First-principles data

When scandium impurity atoms dissolved in Ir (Fm-3m) is calculated with RPBE on r2SCAN geometries (remark: the same calculation in r2SCAN missed its lab check on differences between solutes), the activation energy for vacancy-mediated diffusion at equilibrium, referenced to the most stable site is 3.81 eV.
When SiHI2 adsorbed on Si-terminated Mo3Si(110) precovered with 17.7 Mo per nm² (1.35 nm² cell) is calculated with rev-vdW-DF2 (remark: an adsorbed state may be short-lived), the net Bader charge of the adsorbate is -0.45 e, the adsorption-induced work function shift Δφ is -0.09 eV and the highest harmonic wavenumber of the adsorbate is 2071 1/cm.
We ran r2SCAN on r2SCAN+rVV10 geometries on intact adsorbed ZrCl4 on clean c-TaN(100) with a distorted structure (adsorption density 0.65 nm⁻²) (remark: the thin slab distorts; the surface is metastable, as it has a lower form) and found that its adsorbate-modified work function is 3.62 eV.
When Mg at the (21-31) twin boundary in hcp Ru (substituting for Ru, 1.07 solute atoms per nm²) is calculated with LAK + Landauer transport (remark: the same calculation in r2SCAN missed its lab check on pure metals' clean boundaries; may not be converged), the change in specific resistance relative to the clean grain boundary is 0.065 fΩ m², the specific resistance is 0.844 fΩ m², the average electron reflection coefficient is 56.2 % and the ballistic Landauer conductance per unit area is 0.6660 ×10¹⁵ S/m².
When atomic N adsorbed on Al/Sc-terminated Al3Sc(111) precovered with 12.1 N per nm² (1.16 nm² cell) is calculated with RPBE//rev-vdW-DF2 (remark: the same calculation in rev-vdW-DF2 missed its lab check on clean surfaces; the surface itself rearranges; the layer rearranges into a lower form than its reference; the layer has a lower arrangement that the search missed; may include a further rebuilding of the surface), the formation energy referenced to gas-phase NH$_3$ and H$_2$ is -1.18 eV and the ΔΔE_ads vs. clean surface (positive = weaker binding) is -1.27 eV.
We ran r2SCAN+rVV10 on a short-circuited TiN(111)/Hf$_{0.5}$Zr$_{0.5}$O$_2$(001)/TiN(111) capacitor with a polar Pca2_1 film and N-terminated electrodes (8 cation planes thick, ordered alloy, rock-salt TiN strained to fit the film, abrupt single-domain model, polarization counted from cubic fluorite, with 1 O removed for each outermost cation at its top interface, polarized away from the top interface, at the interface that the polarization points away from) (remark: not checked against measurements) and found that its areal number density of film Zr to electrode Ti contacts is 13.9 per nm², its shortest Zr(film)–Ti(electrode) distance is 3.05 Å, its average Zr(film)–Ti(electrode) contact distance is 3.47 Å, its areal number density of film Hf to electrode Ti contacts is 13.9 per nm², its shortest Hf(film)–Ti(electrode) distance is 3.05 Å and its average Hf(film)–Ti(electrode) contact distance is 3.47 Å.
We ran PBEsol ΔSCF on HSE06 geometries on a Zn atom (bonded to 4 O at 1.93 to 2.18 Å; 5.1 Å from the defect's centre; 2.1 Å into the amorphous SiO2 from the interface) at an O vacancy with added H (charge +3; 3.0 Å into the amorphous InGaZnO4 from the interface) in a stack of amorphous InGaZnO$_4$ with an amorphous SiO$_2$ overlayer (remark: atoms' shifts narrowly missed their lab check; one small model of the interface; includes a wider rearrangement of the stack; an unsure alignment; atoms move off their sites; the passivant doesn't stay bonded at the defect; a final state kept from drawing electrons into an empty level) and found that its E$_B$(Zn 2p, with defect) − E$_B$(Zn 2p, same atom without defect) is 2.44 eV, its initial-state contribution to the Zn 2p core-level shift relative to the same atom without the defect is 2.15 eV and its final-state relaxation contribution to the Zn 2p BE shift vs. the same atom with no defect is 0.29 eV.
We ran PBEsol ΔSCF on r2SCAN geometries on the Cl-Li pair (ClO–LiGa) in monoclinic Ga$_2$O$_3$ (charge -1, on the Ga site with 4 O at 1.84 to 1.87 Å and the O site with 3 Ga at 1.84 to 1.94 Å, atom: Cl with 1 Li at 2.28 Å, 2 Ga at 2.32 Å and 5 O at 2.90 to 2.95 Å, part of the defect) (remark: such values missed their lab check, which had only other elements) and found that its Cl 2p core-level shift with respect to Cl_O in the +1 charge state is -1.31 eV.